First-principles data

Formula	System	Theory	Remark	Separation of the tantalum atom from its closest neighbor [Å]
an extra Ta atom in fluorosilicate glass (SiOF) with 7% F	charge +1, mean over cells' lowest sites	DFT-r2SCAN	this method missed its lab check; the glass is a bond-switching model	1.85